DFT results

Q: What does HSE06 (partly with r2SCAN force constants) + T-matrix and Boltzmann transport give for H in an interstitial position in AlSb ([defect] = 1×10²⁰ cm⁻³, q = -1, ignoring scattering from mobile carriers) (remark: the same calculation in r2SCAN missed its lab check on dopants that give free carriers; the defect's scattering is probably a little low; rough, as an atom is too loosely held to be harmonic)?
A: The mean phonon-defect scattering rate (0.5 THz) is 0.039 ns⁻¹, the mean phonon-defect scattering rate (1 THz) is 0.90 ns⁻¹, the mean phonon-defect scattering rate (1.5 THz) is 22 ns⁻¹, the mean phonon-defect scattering rate (2 THz) is 46 ns⁻¹ and the mean phonon-defect scattering rate (3 THz) is 55 ns⁻¹.

Q: What does HSE06-D3(BJ)//r2SCAN+rVV10 give for the etch step (*O)2Si(CH3)2 + H2O(g) → (*O)2Si(CH3)(OH) + CH4(g) (H2O replacing CH3) on a-SiO2 with 4.1 Si-CH3 groups/nm² (Si site with initial bond lengths Si-O 1.64, 1.65 Å and Si-C 1.84, 1.85 Å, breaking the 1.85 Å bond, 1.45 nm² cell) (remark: one patch of a glass that a learned potential made; one site of one small amorphous model)?
A: The computed gap of the thin slab with its surface states (before the step) is 6.96 eV, the highest occupied level of the slab (before the step, relative to vacuum) is -7.94 eV, the lowest unoccupied level of the slab (before the step, relative to vacuum) is -0.98 eV and the computed gap of the thin slab with its surface states (at the transition state) is 6.43 eV.

Task: estimate the r2SCAN-D4//ωB97X-D3(BJ) result for the gas-phase dissociative ionization e⁻ + InMe2(NEt2) → InMe(NEt2) + CH3⁺ + 2 e⁻ (remark: not checked against measurements).
Answer: thermochemical threshold energy at 0 K 12.55 eV

Q: What does PBE0-D3(BJ)//ωB97X-D3(BJ) give for the entrance-channel complex of the gas-phase Ta(CH3)3Cl2 + SiH2Cl2 → Ta(CH3)2Cl3 + SiH2ClCH3 exchange reaction (spin multiplicity 1) (remark: not checked against measurements)?
A: The enthalpy at 298 K relative to the separated reactants is -11.8 kJ/mol.

Q: What does PBEsol ΔSCF on HSE06 geometries give for a Ga atom (bonded to 1 H at 1.54 Å and 3 N at 1.96 to 1.97 Å; 0.9 Å into the GaN from the interface at the Ga face (0001) of GaN) in a stack of Al2O3/GaN(0001) stack (remark: atoms' shifts narrowly missed their lab check; one small model of the interface; the glass has partly ordered)?
A: The core-level Ga 2p binding-energy shift (relative to the mean line inside the GaN) is -0.29 eV, the initial-state part of the Ga 2p shift (relative to the mean line inside the GaN) is -0.27 eV and the final-state (screening) part of the Ga 2p shift (relative to the mean line inside the GaN) is -0.02 eV.

Q: What does r2SCAN on r2SCAN+rVV10 geometries give for an unsupported (100) nanosheet comprising 2 cationic layers of orthorhombic Pbcn-Hf0.5Zr0.5O2 (hkl relative to a 4.9 Å × 5.7 Å × 5.2 Å cell, alternating Hf and Zr cation planes, unpassivated) (remark: not checked against measurements)?
A: The energy of the crystal that it was cut from relative to the bulk monoclinic (P21/c) phase is 107.4 meV per cation.

Task: estimate the RPBE//r2SCAN+rVV10 result for the reaction Sb (second layer) + Si (top layer) → Sb (top layer) + Si (second layer) (direct exchange between the top two layers; the two bonded atoms swap places directly, with no adatom or vacancy to help) on clean strained Si(001)-(2×1), ε∥ = +1.5% (cell cross-section 2.44 nm² parallel to the surface) (remark: not checked against measurements; a bare dimer is flat rather than buckled in some state; its electronic state is in doubt; on this stretched face a flat dimer may be lower).
Answer: activation barrier 0.89 eV

Task: estimate the transition-state theory on optB88-vdW//r2SCAN+rVV10 result for the reaction Ge-H* + Hf(NMe2)4 → Ge-Hf(NMe2)3* + HNMe2 (Hf(NMe2)4 = tetrakis(dimethylamido)hafnium) on Si0.5Ge0.5(100)-(2×1), with one H on each dimer atom (1.22 nm² cell, gas at 10 Pa) (remark: not checked against measurements; one random arrangement of the alloy).
Answer: Arrhenius activation energy of desorption of the gaseous product (250 °C) 0.62 eV and log10 of the rate constant of desorption of the gaseous product in s⁻¹ (250 °C) 12.1

Task: estimate the CCSD(T)//PBE0-D3(BJ) result for the gas-phase reaction AlHMe2 → AlMe2 + H (remark: not checked against measurements).
Answer: bond dissociation enthalpy at 298 K 357.2 kJ/mol

Task: estimate the DD-PBE0 on HSE06 geometries result for substitutional B adjacent to substitutional In in Si (S = 1/2 center, net charge -1, symmetry ~C3v).
Answer: net spin on all the B atoms 0.26 electrons, net spin on all the In atoms 0.10 electrons and net spin on all the Si atoms 0.65 electrons

Q: What does r2SCAN+rVV10//rev-vdW-DF2 give for Co(CH2CHCH2) adsorbed on Co(0001) (remark: the same calculation in rev-vdW-DF2 missed its lab check)?
A: The formation energy (against Co(s), CH4(g) and H2(g)) is 3.27 eV.

Task: estimate the PBE0-D3(BJ) result for the gas-phase reaction Si(NMe2)4 → SiH(NMe2)3 + MeN=CH2 (remark: not checked against measurements).
Answer: reaction enthalpy at 298 K 172.3 kJ/mol and reaction entropy at 298 K and 1 bar 192 J/(mol K)

Q: What does ωB97M-V/C-PCM//B3LYP-D4 give for the reaction in water of the H2PO4⁻ anion with the silicon nitride model compound Si(NH2)2F-NHSiH3 to break the Si–N bond (1 M etchant, 3 more waters treated explicitly, associative channel) (remark: this method missed its lab check; no saddle was found, so a constrained structure stands in for it)?
A: The Gibbs energy of the third transition state relative to the separated reactants (Si-N breaks, 25 °C) is 29.0 kJ/mol.

Q: What does r2SCAN+rVV10 give for an orthorhombic (Pca2_1) Hf0.5Zr0.5O2(001) ferroelectric capacitor with V-terminated VN(111) electrodes at zero bias (thickness: 8 cation planes, alloy: ordered, electrodes: VN (B1) strained to the film, model: abrupt single-domain, P reference: cubic fluorite) (remark: not checked against measurements)?
A: The out-of-plane polarization in the film's middle as a share of the bulk's is 108 %.

Task: estimate the ωB97M-V//ωB97X-D3(BJ) result for gaseous CoBr(CO)3 (name: bromotricarbonylcobalt) (remark: not checked against measurements; a ground state's spin is unsure).
Answer: vertical ionization energy 8.82 eV, adiabatic ionization energy 8.39 eV and adiabatic electron affinity 1.77 eV

Q: What does DD-r2SCAN give for a Rh dopant on a Hf site in m-HfO2 (N↑ − N↓ equivalent to 1 μB at q = -2 and 0 μB at q = -3, higher-lying local minimum at q = -3) (remark: a lower electronic state was found; such values missed their lab check)?
A: The vertical photoionization energy (electron release from charge -3) is 3.35 eV.